V3Sn (#223)
functional: r2SCAN
electric field gradient (EFG) Vzz at vanadium nuclei: -2.77 ×10²¹ V/m²
V quadrupolar asymmetry parameter ηQ: 0.45
size of the V NMR quadrupolar coupling CQ: 3.48 MHz
highest V NQR frequency: 0.730 MHz
electric field gradient (EFG) Vzz at tin nuclei: 2.90 ×10²¹ V/m²
Sn quadrupolar asymmetry parameter ηQ: 0.00

CaSb2P (P4mm)
functional: r²SCAN+rVV10
electric field gradient (EFG) Vzz at calcium nuclei: 3.79 ×10²¹ V/m²
Ca quadrupolar asymmetry parameter ηQ: 0.00
size of the Ca NMR quadrupolar coupling CQ: 3.74 MHz
highest Ca NQR frequency: 0.801 MHz
electric field gradient (EFG) Vzz at phosphorus nuclei: 12.1 ×10²¹ V/m²
P quadrupolar asymmetry parameter ηQ: 0.00

NaYb(CO3)2 (#26)
functional: r2SCAN
electric field gradient (EFG) Vzz at sodium nuclei: 1.48 ×10²¹ V/m²
Na quadrupolar asymmetry parameter ηQ: 0.63
size of the Na NMR quadrupolar coupling CQ: 3.71 MHz
highest Na NQR frequency: 1.98 MHz

Sc2Cr2C3 (#12)
functional: r2SCAN
electric field gradient (EFG) Vzz at scandium nuclei: 2.17 ×10²¹ V/m²
Sc quadrupolar asymmetry parameter ηQ: 0.25
size of the Sc NMR quadrupolar coupling CQ: 11.6 MHz
highest Sc NQR frequency: 2.46 MHz
electric field gradient (EFG) Vzz at chromium nuclei: -7.03 ×10²¹ V/m²
Cr quadrupolar asymmetry parameter ηQ: 0.21

Ta5CrMn4 (#123)
functional: r2SCAN
electric field gradient (EFG) Vzz at chromium nuclei: 1.52 ×10²¹ V/m²
Cr quadrupolar asymmetry parameter ηQ: 0.00
size of the Cr NMR quadrupolar coupling CQ: 5.50 MHz
highest Cr NQR frequency: 2.75 MHz

SrCaGa3 (#63)
functional: r2SCAN
electric field gradient (EFG) Vzz at strontium nuclei: -0.62 ×10²¹ V/m²
Sr quadrupolar asymmetry parameter ηQ: 0.63
size of the Sr NMR quadrupolar coupling CQ: 4.59 MHz
highest Sr NQR frequency: 0.739 MHz
electric field gradient (EFG) Vzz at calcium nuclei: -0.80 ×10²¹ V/m²
Ca quadrupolar asymmetry parameter ηQ: 0.36

La3PtSe2 (#71)
functional: r²SCAN+rVV10
electric field gradient (EFG) Vzz at selenium nuclei: -0.74 ×10²¹ V/m²
Se quadrupolar asymmetry parameter ηQ: 0.98

La2Cu3InAl4 (#115)
functional: r2SCAN
electric field gradient (EFG) Vzz at lanthanum nuclei: 7.37 ×10²¹ V/m²
La quadrupolar asymmetry parameter ηQ: 0.44
size of the La NMR quadrupolar coupling CQ: 36.7 MHz
highest La NQR frequency: 7.71 MHz
electric field gradient (EFG) Vzz at indium nuclei: -9.92 ×10²¹ V/m²
In quadrupolar asymmetry parameter ηQ: 0.00

hexagonal MnNiGe
functional: r2SCAN
electric field gradient (EFG) Vzz at manganese nuclei: 0.62 ×10²¹ V/m²
Mn quadrupolar asymmetry parameter ηQ: 0.29
size of the Mn NMR quadrupolar coupling CQ: 4.96 MHz
highest Mn NQR frequency: 1.47 MHz
electric field gradient (EFG) Vzz at nickel nuclei: 2.28 ×10²¹ V/m²
Ni quadrupolar asymmetry parameter ηQ: 0.57

La4CuN (#59)
functional: r2SCAN
electric field gradient (EFG) Vzz at copper nuclei: 5.78 ×10²¹ V/m²
Cu quadrupolar asymmetry parameter ηQ: 0.78
size of the Cu NMR quadrupolar coupling CQ: 30.8 MHz
highest Cu NQR frequency: 16.9 MHz
electric field gradient (EFG) Vzz at nitrogen nuclei: 1.63 ×10²¹ V/m²
N quadrupolar asymmetry parameter ηQ: 0.35

Ca5VO6 (#12)
functional: r²SCAN+U
electric field gradient (EFG) Vzz at vanadium nuclei: -0.21 ×10²¹ V/m²
V quadrupolar asymmetry parameter ηQ: 0.37
size of the V NMR quadrupolar coupling CQ: 0.268 MHz
highest V NQR frequency: 0.057 MHz

CuZn2Ta2O8 (#15)
functional: r²SCAN+U
electric field gradient (EFG) Vzz at copper nuclei: 22.6 ×10²¹ V/m²
Cu quadrupolar asymmetry parameter ηQ: 0.02
size of the Cu NMR quadrupolar coupling CQ: 120 MHz
highest Cu NQR frequency: 60.2 MHz
electric field gradient (EFG) Vzz at zinc nuclei: 6.53 ×10²¹ V/m²
Zn quadrupolar asymmetry parameter ηQ: 0.35